DFT results

[transition-state theory on r2SCAN+rVV10] low-cristobalite SiO2(101) with 4.9 single silanol groups per square nanometre, reaction O-Sn(NMe2)3* → O-Sn(NMe2)(NMeCH2)* + HNMe2 (hydrogen transfer between ligands; following O-H* + Sn(NMe2)4 → O-Sn(NMe2)3* + HNMe2; the grafted Sn is bonded to one O of the surface), lateral cell area of 1.63 nm² (remark: not checked against measurements; a lower path may exist): log10 of the rate constant in s⁻¹ at 100 °C = -12.7, log10 of the rate constant in s⁻¹ at 200 °C = -7.4, log10 of the rate constant in s⁻¹ at 300 °C = -4.0, log10 of the rate constant in s⁻¹ at 400 °C = -1.5
[r2SCAN+rVV10//PBE0-D3(BJ)] gas-phase reaction CH3C(CH3)NCCH → CH3CNCCH + CH3 (remark: not checked against measurements): molar reaction enthalpy at 298 K = 362.6 kJ mol⁻¹
[r2SCAN+rVV10//rev-vdW-DF2] bond-breaking step that turns adsorbed TiH(NH) into adsorbed Ti(NH) plus hydrogen adatom on N/Ti-terminated TiN(100) (remark: the same calculation in rev-vdW-DF2 missed its lab check): E_a from the adsorbed reactant = 1.62 eV
[r2SCAN meta-GGA] InGaZnO4 in the amorphous state, O atom (bonded to 1 Ga and 2 Zn; 2.74 Å from the defect) at an O vacancy holding two H (charge +2; as one H on metal and a hydroxyl; the missing O was bonded to 2 Ga and 1 Zn; nearest metals Ga at 1.8 Å, Ga at 1.9 Å, Zn at 2.5 Å, Zn at 3.9 Å and Ga at 3.9 Å) (remark: not checked against measurements; a learned potential made the glass; without the cell's charged background, about 0.2 eV higher per unit of positive charge; with the core hole its sign may differ): O 1s XPS binding energy shift (initial-state approximation) referenced to the mean of all O sites in the defect-free film = -0.21 eV, O 1s BE shift (initial state only, same atom, defective minus pristine) = 0.13 eV
[HISS] monoclinic HfO2 (P2_1/c), hafnium-site molybdenum, μ_tot(q = 0) = 2 μB, μ_tot(q = -1) = 3 μB (remark: this method missed its lab check): (−1/0) thermodynamic transition level above the valence band edge = 4.40 eV, (−1/0) thermodynamic transition level below the conduction band edge = 2.18 eV
[LAK on r2SCAN geometries] amorphous In-Ga-Zn oxide (In:Ga:Zn = 3:1:2), O atom (bonded to 1 In, 1 Ga and 1 Zn; 3.77 Å from the defect) at interstitial H (charge +1; as a hydroxyl; nearest metals In at 2.6 Å, In at 2.7 Å, In at 2.8 Å, Ga at 2.8 Å and In at 2.9 Å) (remark: such values missed their lab check; a learned potential made the glass): ¹⁷O quadrupole coupling C_Q (eQV_zz/h) = 4.15 MHz
[RPBE//r2SCAN+rVV10] Cl/Cu(111) with 18.2 Cl atoms nm⁻² adsorbed on the originally clean surface, removal of one surface atom as Cu(g), A = 0.66 nm² per surface cell (remark: not checked against measurements; a rebuilt layer, which a real surface needn't reach; an upper bound; r2SCAN+rVV10's magnetism here may be an artefact): lowest-energy removal cost among the sites examined, any ligands taken off the surface = 2.90 eV
[r2SCAN meta-GGA] In-Ga-Zn oxide (amorphous, 1:4:1 metal atomic ratio), Ga atom (neighbours O at 1.81, 1.88, 1.93 and 1.95 Å; H at 2.13 Å; nearest metal Ga at 2.86 Å; 2.13 Å from the defect) at interstitial H (charge 0; as H on metal; nearest metals Zn at 1.7 Å, Ga at 2.1 Å, Ga at 2.6 Å, Ga at 2.7 Å and Ga at 3.1 Å) (remark: a learned potential made the glass; this method's Ga and In couplings were 30 to 70% too small in two measured radicals; the isotropic part lacks core polarization; this form is never the stable one in HSE06): ⁶⁹Ga isotropic hyperfine coupling constant = -92.0 MHz, smallest-magnitude ⁶⁹Ga A-tensor principal value = -87.0 MHz, gallium-69 principal hyperfine parameter A of intermediate magnitude = -93.0 MHz, ⁶⁹Ga HFC tensor principal value of greatest magnitude = -95.0 MHz
[optB88-vdW//rev-vdW-DF2] CH3NH2 adsorbed on Al-terminated θ-CuAl2(001) (remark: the same calculation in rev-vdW-DF2 missed its lab check): adsorption energy (negative values indicate binding) = -1.14 eV, formation energy w.r.t. CH4(g) + NH3(g) + H2(g) = -0.11 eV
[GGA-PBEsol] t-phase HfO2 (space group P42/nmc) with 6.25 cation% Ce, film constrained in plane to the (111) net of the polar phase, biaxially strained by -2%, own lowest-energy orientation, alloy modeled by one Hf30Ce2O64 SQS (remark: not checked against measurements; the tetragonal cell is distorted, and is tetragonal only on average): computed VBM–CBM gap (counting any defect levels) = 2.16 eV
[RPBE on rescaled r2SCAN geometries] cubic AlNi (Pm-3m), bound F–vacancy pair, with the vacancy on the Al site,, F coordinated by 2 Al, one Ni displaced from its lattice site onto the Al sublattice, vacancy formation energy included, referenced to F2 gas and elemental Al (remark: not checked against measurements): dissolution energy neglecting zero-point vibrations = 0.57 eV, solution energy with zero-point vibrational energy (ZPVE) evaluated at the r2SCAN level = 0.58 eV
[r2SCAN+rVV10] freestanding (11-20)-oriented film of wurtzite ZnO (P63mc, 10 cation layers thick), top and bottom surfaces each with 1 × (3 O exchanged for 2 N) per 29 Å² cell (remark: not checked against measurements): out-of-plane distance between metal-ion layers 1 and 2, numbered from each free surface and averaged over the two = 1.531 angstrom, out-of-plane distance between metal-ion layers 2 and 3, numbered from each free surface and averaged over the two = 1.438 angstrom, out-of-plane distance between metal-ion layers 3 and 4, numbered from each free surface and averaged over the two = 1.676 angstrom, out-of-plane distance between metal-ion layers 4 and 5, numbered from each free surface and averaged over the two = 1.586 angstrom, out-of-plane distance between metal-ion layers 5 and 6, numbered from each free surface and averaged over the two = 1.635 angstrom
[rev-vdW-DF2] W adatom on free-standing monolayer 2H-MoTe2: ground-state charge for electron chemical potential at midgap = 0.00 e
[GGA-PBEsol] tetragonal MoSi2 (I4/mmm), C11b structure, uniaxial tension along [100], all other stress components relaxed (remark: past the first instability in r2SCAN): true tensile stress σ at ε = 15% = 36.6 GPa, true tensile stress σ at ε = 16.2% = 35.9 GPa, true tensile stress σ at ε = 17.5% = 33.7 GPa
[r2SCAN meta-GGA] cubic diamond (C), substitutional nickel atom, μ_tot(q = 0) = 2 μB, μ_tot(q = -1) = 3 μB (remark: the spin is unsure; such values missed their lab check): relaxation energy in charge state 0, from the equilibrium geometry of charge state -1 = 0.16 eV, Huang–Rhys factor in charge state 0, starting from the geometry of charge state -1 = 3.2, effective phonon energy ħΩ in charge state 0, along the 0/-1 configuration coordinate = 49 meV, relaxation energy in charge state -1, from the equilibrium geometry of charge state 0 = 0.18 eV, Huang–Rhys factor in charge state -1, starting from the geometry of charge state 0 = 3.6, effective phonon energy ħΩ in charge state -1, along the 0/-1 configuration coordinate = 50 meV
[transition-state theory on rev-vdW-DF2//r2SCAN+rVV10] OH-terminated amorphous TiO2 (4.1 OH nm⁻²), MoCl5 adsorbed on a full inhibitor layer of bis(dimethylamino)dimethylsilane (bound by SiMe2(NMe2)2 + H* → SiC4H12N* + C2H7N; 2.0 per nm²), slab cell with a surface area of 1.46 nm² (remark: not checked against measurements; one patch of a glass that a learned potential made; the adsorbed precursor is ionized, so this holds only at about one per cell; with estimated vibrations): k_B T² d ln k_des/dT for molecular desorption at 400 °C = 0.60 eV, log10 of the rate coefficient for molecular desorption in s⁻¹ at 250 °C = 10.8, log10 of the rate coefficient for molecular desorption in s⁻¹ at 400 °C = 12.1, log10 of the rate coefficient for molecular desorption in s⁻¹ at 550 °C = 12.9
[LDA on r2SCAN geometries] hexagonal SnAu (P6_3/mmc), γ-line for a rigid shift of 1/3[2-1-10] on the (01-11) plane, slip between atomic layers separated by 1.30 Å (remark: not checked against measurements): unstable stacking-fault energy, also relaxed sideways = 400 mJ/m²
[scalar-relativistic LDA] two-atom system of uncharged O and Te in free space, lowest state found, E(AB) − E(A) − E(B) (remark: not checked against measurements): interatomic potential at 0.2 Å = 7686.1 eV, interatomic potential at 0.25 Å = 4735.6 eV, interatomic potential at 0.3 Å = 3112.0 eV, interatomic potential at 0.35 Å = 2164.3 eV, interatomic potential at 0.4 Å = 1561.2 eV, interatomic potential at 0.45 Å = 1140.7 eV
[B2GP-PLYP-D3(BJ)//ωB97X-D3(BJ)] gas-phase dissociative electron attachment e⁻ + Si(OMe)3(O2CH) → Si(OMe)2(O2CH)⁻ (rearranged) + OCH3 (remark: not checked against measurements): E_th (thermochemical, 0 K) = 3.35 eV
[PBE0-D3(BJ)/SMD//B3LYP-D4] the aqueous cleavage of the Si-H bond of Si-H on the dimer of a nine-atom cage cut from Si(100) and capped with H (a cluster model of silicon) by water, 3 further explicit waters, in pure water, associative path (remark: this method missed its lab check; in ωB97M-V/SMD it lies below a neighboring minimum, so is no barrier from that side): ΔG(separated reactants → TS1) for Si-O formation with 2 H transfers at 25 °C = 107.4 kJ mol⁻¹
[HSE06 hybrid DFT] monoclinic ZrO2 (P21/c), Ti on Zr's site, charge +2, spin 1, about C1 symmetry, nucleus: Zr with 7 O at 2.02 to 2.33 Å, 2.33 Å from the atom with the most spin (remark: hardly checked against measurements for such a metal; a lower, rearranged state exists; the isotropic part is numerically unsure by about 3 MHz; the isotropic part lacks core polarization): ⁹¹Zr isotropic hyperfine coupling constant = 8.61 MHz
[r2SCAN+rVV10] Me3Al on the unpassivated Ru(0001) surface, coverage 0.99 per nm², reacted: split into AlCH3 (on Ru) and 2 × CH3 (on Ru), 2 Al-C bonds opened (remark: this method missed its lab check; counts from the monomer, though the vapour can be largely dimers; other products may be lower): ΔE_ads, reactive, from the gas phase (exothermic < 0) = -3.25 eV
[LAK on r2SCAN geometries] amorphous In-Ga-Zn oxide (In:Ga:Zn = 1:3:2), Zn atom (bonded to 5 O at 1.95 to 2.32 Å), defect-free, quenched sample 4 (remark: such values missed their lab check; a learned potential made the glass): ⁶⁷Zn NQCC (C_Q) = 22.4 MHz
[ωB97M-V without VV10//ωB97X-D3(BJ)] gaseous SnH3(NEt2), name: (diethylamido)trihydridotin: μ = 0.55 D
[LC-ωPBE-D3(BJ)/SMD//B3LYP-D4] aqueous Ge–Si oxidation reaction between H2O2 and the Ge(OH)3–SiH3 molecular cluster model of SiGe, 3 extra explicit H2O, [etchant] = 1 M, multistep oxidation pathway (remark: this method missed its lab check): G(reactant complex) − G(separated reactants) at 25 °C = 21.3 kJ mol⁻¹, ΔG(separated reactants → TS1) for Si-O formation with 2 H transfers at 25 °C = 77.6 kJ mol⁻¹, free energy ΔG of the first reaction intermediate (scissile bond intact) relative to the separate reactants at 25 °C = 79.5 kJ mol⁻¹, ΔG(separated reactants → TS2) for Ge–Si bond cleavage with transfer of hydrogen at 25 °C = 92.3 kJ mol⁻¹, Gibbs energy of the second reaction intermediate referenced to the infinitely separated reactants (after bond scission, with no group in its place, 25 °C) = 22.6 kJ mol⁻¹, free energy of the third transition state (Si–O bond forming, hydrogen transfer) with respect to the isolated reactants at 25 °C = 72.1 kJ mol⁻¹
[PBEsol (partly with r2SCAN force constants) + T-matrix and Boltzmann transport] 3C-SiC, carbon-site platinum, charge state 0, 1×10²⁰ defects per cm³ (remark: the same calculation in r2SCAN missed its lab check; from a small supercell, whose images affect the defect strongly): average phonon-defect scattering rate at 2 THz = 13 ns⁻¹, average phonon-defect scattering rate at 3 THz = 900 ns⁻¹, average phonon-defect scattering rate at 4 THz = 90 ns⁻¹, average phonon-defect scattering rate at 6 THz = 67 ns⁻¹, average phonon-defect scattering rate at 8 THz = 120 ns⁻¹, average phonon-defect scattering rate at 12 THz = 140 ns⁻¹
[r2SCAN meta-GGA] a-Ga-Zn-O (cation ratio Ga:Zn = 1:1), O atom (bonded to 3 Ga; 3.12 Å from the defect) at an O vacancy (charge 0; the missing O was bonded to 2 Ga and 1 Zn; nearest metals Zn at 1.6 Å, Ga at 1.6 Å, Ga at 2.7 Å, Zn at 3.7 Å and Ga at 3.7 Å) (remark: not checked against measurements; a learned potential made the glass; with the core hole its sign may differ): O 1s XPS binding energy shift (initial-state approximation) referenced to the mean of all O sites in the defect-free film = 0.15 eV, O 1s BE shift (initial state only, same atom, defective minus pristine) = 0.01 eV
[r2SCAN-D4//ωB97X-D3(BJ)] gaseous SiEt2, name: diethylsilicon (remark: this method's mean absolute error is over its lab check's limit): AEA = 0.77 eV
[DD-PBE0 on HSE06 geometries] InP, indium interstitial, charge +2, spin 1/2, about Td symmetry, nucleus: P with 4 In at 2.52 to 2.57 Å, 4.96 Å from the atom with the most spin, mean of 12 alike: integrated spin magnetization in the atom's Voronoi volume = 0.003 electrons
[r2SCAN + T-matrix and Boltzmann transport] AlN, interstitial zinc atom, defects of charge +2 at 1×10²⁰ cm⁻³, no scattering by free electrons or holes, mean over crystal directions (remark: this method missed its lab check on dopants that give free carriers; the defect's scattering is probably a little low): κ_L (300 K, boundary MFP 20 nm) = 25.8 W/m-K, κ_L (300 K, boundary MFP 100 nm) = 49.7 W/m-K, κ_L (300 K, boundary MFP 1000 nm) = 75.8 W/m-K
[r2SCAN molecular dynamics] Si(100)-(2×1), with one Br on each dimer atom, one impact of a neutral 50 eV Ar atom, incident at 75° from the normal, on a line that passes 1.68 Å from Br 2.1 Å above the top and 0.29 Å from Br 2.1 Å above the top, slab at 0 K, depths below the host's highest atom, negative above it (remark: one trajectory, not a mean): total kinetic energy of the slab atoms after 25.9 fs = 0.01 eV, total kinetic energy of the slab atoms after 30.2 fs = 0.05 eV, total kinetic energy of the slab atoms after 55.7 fs = 0.39 eV, total kinetic energy of the slab atoms after 81.5 fs = 1.04 eV, total kinetic energy of the slab atoms after 84.2 fs = 1.23 eV, total kinetic energy of the slab atoms after 99.1 fs = 1.95 eV
[CCSD(T)//ωB97X-D3(BJ)] gas-phase DEA reaction ZnCl2(AsH3) + e⁻ → ZnCl(AsH3) + Cl⁻ (remark: not checked against measurements): E_th (thermochemical, 0 K) = 1.04 eV